DFT results

At the r2SCAN+D3(BJ) level, WNbS3Te (P3m1) shows a density of states N(E) averaged over approximately E_F ± 0.2 eV of 0.494 states/eV per atom.
At the DFT (LDA) level, orthorhombic Cs2Na2HfTe4 (C222, No. 21) shows a formation energy per atom of -1.0 eV/atom.
At the DFT (r2SCAN) level, Au3InSnBi (R3) (+5.4% shear strain between [11-20] and [1-100]) (remark: without LO-TO splitting) shows a top zone-centre optical mode of 146 cm^-1.
According to r2SCAN+SOC, tetragonal Ag4Li2InGa (P4/mmm, No. 123) has a formation energy per atom of -0.2 eV/atom.
At the r2SCAN-L level, cubic Ca3ZnO (Pm-3m, No. 221) shows a volume of 22 Å3/atom.
According to hybrid DFT (HSE06), 3C-SiC (F-43m, No. 216) (+0.75% shear strain between [110] and [001]) has a calculated band gap E_g of 2.2 eV. In experiments on unstrained SiC (β (cubic, 3C), F-43m), the band gap is 2.3 eV.
According to DFT (r2SCAN), tetragonal Ca3SnSe4 (P4/mmm, No. 123) (-1.6% biaxial strain in the (001) plane) has a calculated min. direct gap of 0.434 eV.
At the DFT (r2SCAN) level, Al3ScO6 (R-3) shows a calculated band gap E_g of 5.2 eV.
At the DFT-PBEsol level, rhombohedral LaZrAs2 (R-3m, No. 166) shows an electrical resistivity at 300 K of 25 μΩ cm.
At the DFT-PBEsol level, monoclinic CsK2TlCl4 (P2/m, No. 10) shows a volume of 33 Å3/atom.
According to PET-OMat-S (machine-learned potential), CsCdP (P-6m2) has a Voigt–Reuss–Hill shear modulus of 17.15 GPa, a Young's modulus (Voigt–Reuss–Hill average) of 41.88 GPa, a C11 of 70.62 GPa, a C12 of 19.16 GPa, a C13 of 6.53 GPa and a C33 of 35.95 GPa.
At the MACE-MPA-0 (machine-learned potential) level, rhombohedral GaGeBi (R-3m, No. 166) shows a bulk modulus K of 41 GPa.
At the hybrid DFT (HSE06) level, monoclinic K2H2Se (C2/c, No. 15) (on the lattice of K2H2Te) shows a calculated band gap E_g of 3.7 eV.
At the DFT-PBEsol level, orthorhombic LaAg3Au (Imm2, No. 44) (remark: doubtful: the cell and its end members may not have kept one structure) shows an excess enthalpy over a mechanical mixture of I4/mmm LaAu4 and I4/mmm LaAg4 of -22.36 meV per atom.
At the DFT-PBEsol level, orthorhombic Au2GaAlO4 (Pnnm, No. 58) shows a Voigt–Reuss–Hill shear modulus of 66.79 GPa, a Young's modulus (Voigt–Reuss–Hill average) of 178.7 GPa, a ν_H of 0.337, a v_L (polycrystal) of 5.216 km s⁻¹ and a speed of sound (shear waves, polycrystal) of 2.584 km s⁻¹.
According to rev-vdW-DF2, hexagonal VMo3N4 (P-6m2, No. 187) has a volume of 10 Å3/atom.
At the WC level, rhombohedral GaAl2BSb4 (R3m, No. 160) shows a calculated band gap E_g of 0.0 eV.
According to DFT-PBEsol, orthorhombic BaScAgSe3 (Cmcm, No. 63) (remark: without LO-TO splitting) has a top zone-centre optical mode of 221 cm^-1.
According to DFT-PBEsol, hexagonal Zn2CoSn (P6_3/mmc, No. 194) has a volume of 15 Å3/atom.
According to DFT (r2SCAN), cubic ZnHg3Te4 (P-43m, No. 215) has a calculated band gap E_g of 0.0 eV.
At the DFT (r2SCAN) level, cubic ZrAu2Ga (Fm-3m, No. 225) (on the lattice of ZrCu2Ga) (remark: doubtful) shows a mean Fermi speed of 8.264 10⁵ m/s.
According to PET-OMat-S (machine-learned potential), AgSiSb (R3m) has a formation energy per atom of 0.2 eV/atom.
At the mBEEF level, cubic Cs2NaMoF6 (Fm-3m, No. 225) shows a magnetic moment of 0.3 μ_B/atom.
According to DFT (r2SCAN), tetragonal TaRhCoZn (I-4m2, No. 119) has a cell length a of 4.017 Å, a unit-cell parameter c of 6.732 Å, a mass per unit volume of 12.48 g cm⁻³, an average distance from each atom to its closest neighbor of 2.621 Å, a minimum distance from Rh to its nearest neighbors of 2.621 Å and a longest center-to-vertex distance in the Rh coordination polyhedron of 2.841 Å.